Simulation summary

monoclinic hafnium dioxide, B_i defect, M_tot = 0 μ_B at q = +3, M_tot = 1 μ_B at q = +2, metastable state at q = +2 by r2SCAN meta-GGA (remark: one charge is never the lowest (negative U)) => offset ΔQ of the potential energy curve minima for charge states +3 and +2 2.74 amu^½ Å, ΔR_max between charge states +3 and +2 0.14 Å